DFT results

crystal  system  theory  remark  molecular adsorption energy (negative if bound) [eV]
methylated amorphous SiO2 with 2.8 × 10¹⁴ Si-CH3/cm² and 1.4 × 10¹⁴ OH/cm² (SiOCH model)  (dimethylamino)dimethyl(octyl)silane adsorbed, in-plane cell area 2.90 nm²  HSE06-D3(BJ)//r2SCAN+rVV10  not checked against measurements; one patch of a glass that a learned potential made; the slab may have a lower form  -1.21